Simulation summary

Crystal  Space group  System  Functional  Result
B2 NiAl  Pm-3m  +4.5% shear strain between [001] and [110]  r²SCAN  density of states within about 0.2 eV of the Fermi level 0.405 states/eV per atom; mean Fermi velocity 7.165 10⁵ m/s; energy relative to the unstrained cell 10.56 meV/atom; shear stress 6.324 GPa
rock-salt InAs  -  (001)-plane biaxial strain: -2%  HSE  lowest optical phonon at the zone centre (negative if imaginary) 76.48 cm⁻¹